Computed values

[LDA] P42/nmc tetragonal Hf0.5Zr0.5O2, Lu on 6.25% of cation sites, compensating O vacancies on 1.56% of O sites, 0% biaxial strain relative to the polar phase's (001) plane, lowest-energy orientation for this phase, one Hf15Zr15Lu2O63 SQS cell (remark: not checked against measurements): mean optical permittivity = 5.30
[LDA] tetragonal (P42/nmc) HfO2 with N on 1.56% of the anion sites and F on 1.56% of the anion sites, fully relaxed Hf32O62NF supercell (remark: not checked against measurements): mean optical permittivity = 5.24
[PBEsol] P42/nmc-phase ZrO2 with 6.25% La and 6.25% Ga cation substitution, compensated by vacancies on 3.12% of the O sites, zero stress, one Zr28La2Ga2O62 special quasirandom structure (SQS) (remark: not checked against measurements; the tetragonal cell is distorted, and is tetragonal only on average): mean optical permittivity = 5.39
[r2SCAN+rVV10] Eu-substituted m-phase Hf0.5Zr0.5O2 (P21/c) with a Eu cation fraction of 18.8% and a compensating O-vacancy fraction of 4.69%, zero stress, one Hf13Zr13Eu6O61 special quasirandom structure (SQS) (remark: not checked against measurements): mean optical permittivity = 4.56
[PBEsol] tetragonal ZrO2:Ti (P42/nmc, Ti at 6.25% of cations), -3% biaxial strain relative to the polar phase's (001) plane, lowest-energy orientation for this phase, one Zr30Ti2O64 SQS cell (remark: not checked against measurements): mean optical permittivity = 5.63
[LDA] polar orthorhombic (Pca21) ZrO2 with Ce on 6.25% of the cation sites, with the dopants filling adjacent cation planes in turn, normal to the polar phase's c axis, stress-free, Zr30Ce2O64 cell (remark: not checked against measurements): mean optical permittivity = 5.65
[r2SCAN+rVV10] P42/nmc tetragonal Hf0.5Zr0.5O2, La on 6.25% of cation sites, compensating O vacancies on 1.56% of O sites, 0% biaxial strain relative to the polar phase's (111) plane, lowest-energy orientation for this phase, one Hf15Zr15La2O63 SQS cell (remark: not checked against measurements; the tetragonal cell is distorted, and is tetragonal only on average): mean optical permittivity = 4.87
[r²SCAN] tetragonal HfO2:Ce (P42/nmc, Ce at 6.25% of cations), +2% biaxial strain relative to the polar phase's (111) plane, lowest-energy orientation for this phase, one Hf30Ce2O64 SQS cell (remark: not checked against measurements; the tetragonal cell is distorted, and is tetragonal only on average): mean optical permittivity = 4.85